r²SCAN gives La3ScO6 [No. 148] a strongest infrared line wavenumber of 254 cm^-1, a band strength A of the most intense IR absorption of 2524 km/mol, an IR intensity summed over all modes of 9950 km/mol and a highest polar longitudinal optical phonon frequency of 582 cm^-1. r²SCAN+rVV10 and r²SCAN gives CuAuGa2Te4 [I-4] a strongest infrared line wavenumber of 204 cm^-1, a band strength A of the most intense IR absorption of 417 km/mol, an IR intensity summed over all modes of 982 km/mol and a highest polar longitudinal optical phonon frequency of 218 cm^-1. r²SCAN gives Y3NbO7 [No. 2] a strongest infrared line wavenumber of 388 cm^-1, a band strength A of the most intense IR absorption of 1124 km/mol, an IR intensity summed over all modes of 13836 km/mol and a highest polar longitudinal optical phonon frequency of 752 cm^-1. r²SCAN predicts that LuNbO4 [No. 12] has a strongest infrared line wavenumber of 421 cm^-1, a band strength A of the most intense IR absorption of 1848 km/mol, an IR intensity summed over all modes of 8044 km/mol and a highest polar longitudinal optical phonon frequency of 970 cm^-1. r²SCAN gives GaAlN2 [No. 26] a strongest infrared line wavenumber of 581 cm^-1, a band strength A of the most intense IR absorption of 1075 km/mol, an IR intensity summed over all modes of 3892 km/mol and a highest polar longitudinal optical phonon frequency of 848 cm^-1. r²SCAN+U and HSE06 gives SrFeTi(PO4)3 [No. 161] a strongest infrared line wavenumber of 928 cm^-1, a band strength A of the most intense IR absorption of 3161 km/mol, an IR intensity summed over all modes of 22271 km/mol and a highest polar longitudinal optical phonon frequency of 1243 cm^-1. r²SCAN+U and HSE06 gives ZnFeAlO4 [No. 74] a strongest infrared line wavenumber of 350 cm^-1, a band strength A of the most intense IR absorption of 1117 km/mol, an IR intensity summed over all modes of 5188 km/mol and a highest polar longitudinal optical phonon frequency of 738 cm^-1. r²SCAN predicts that Zr2Pt2AlBi [No. 122] has a strongest infrared line wavenumber of 171 cm^-1, a band strength A of the most intense IR absorption of 334 km/mol, an IR intensity summed over all modes of 1174 km/mol and a highest polar longitudinal optical phonon frequency of 293 cm^-1.